With r²SCAN, we obtain for Ti<sub>2</sub>TaSn(110) (Cmcm) a vacuum work function of 4.11 eV.

Calculations on TbZn(110) (Pm-3m) with GGA-PBEsol yield a vacuum work function of 3.50 eV.

With r²SCAN, we obtain for V<sub>2</sub>Rh<sub>5</sub>Si(100) (Pbam) a vacuum work function of 4.28 eV.

With r²SCAN, we obtain for the (110) surface of Ba3LaH8 (Pm-3m) a vacuum work function of 2.03 eV.

With r²SCAN, we obtain for the (20-23) surface of ThCu2Sn (P63/mmc) a vacuum work function of 3.86 eV.

Calculations on the (001) surface of Co4Zn3 (I4/mmm) with r²SCAN yield a vacuum work function of 4.03 eV.

With r²SCAN, we obtain for MnPd<sub>5</sub>Zn<sub>2</sub>(114) (I4/mmm) a vacuum work function of 4.64 eV.

Calculations on LaCuNb<sub>2</sub>O<sub>7</sub>(001) (I-4m2) with r²SCAN yield a vacuum work function of 5.36 eV.